According to DFT (r2SCAN), Fe6GaGe (100) (P4/mmm, tetragonal) (top layer Fe2GaGe, then 4 Fe) has a work function of 4.58 eV.

According to r2SCAN+rVV10, Ca5Ga2Sb6 (010) (Pbam, orthorhombic) (top layer a half-occupied layer of Ca, then Ca and Sb) has a work function of 3.27 eV.